Simulation summary

| Formula | Space group | Case | Method | Remark | Density of electronic states g(E) within roughly 0.4 eV on either side of the Fermi level [states/eV per atom] |
|---|---|---|---|---|---|
| GeMoO3 | - | sheet | rVV10 | doubtful | 0.457 |
| Cu₄PtY | F4̄3m | neutral Cu antisite on the Y site (Cu_Y), 24-atom cell | DFT-LDA | - | 0.417 |
| GeSi₇ | R3 | neutral Si antisite on the Ge site (Si_Ge), 32-atom cell | DFT (PBEsol) | - | 0.135 |
| Al₄N₃P | P3m1 | neutral Al-site vacancy (V_Al) (site 4 of 4), 32-atom cell | DFT (PBEsol) | - | 0.128 |